| Formula | Case | Method | Remark | Band composition (share of the assigned motion) [%] |
|---|---|---|---|---|
| α-cristobalite SiO2(101) with 4.9 single silanols per nm² | band of the rock of CH3 bonded to C (mixed with the skeletal bend at N bonded to two C and Hf; Hf-N stretch of N bonded to two C and Hf; the 6th highest in wavenumber of 7 such; one mode per cell) at the reacting site after the step O-H* + Hf(NEt2)4 → O-Hf(NEt2)3* + HNEt2, 1.6 nm² cell | r2SCAN+rVV10 | the product may have lower forms | 21 |
| hydroxyl-terminated α-Al2O3(0001) (15.3 μ-OH/nm²) | band of the bend of OH bonded to two Al (mixed with the bend of CH bonded to two C and Ru; the highest in wavenumber of 3 such; one mode per cell) at the reacting site after the step Ru(chd)(CO)3 → Ru(chd)(CO)2* + CO (chd = 1,3-cyclohexadiene), 1.4 nm² cell | r2SCAN+rVV10 | the product may have lower forms | 44 |
| hydroxyl-terminated monoclinic HfO2(-111) with 2.3 terminal and 2.3 bridged OH per nm² | band of the symmetric Hf-O stretch of O bonded to two Hf and Mo (mixed with the antisymmetric Mo-F stretch of F bonded to Hf and Mo; Hf-O stretch of OH bonded to two Hf; one mode per cell) at the reacting site before the step O-MoF5* + H2O → O-MoF4(OH)* + HF (earlier: MoF6 binds at O-H and loses F as HF), 1.3 nm² cell | r2SCAN+rVV10 | other bonds also changed, which the equation doesn't show; less sure, as it couples to atoms that were held | 37 |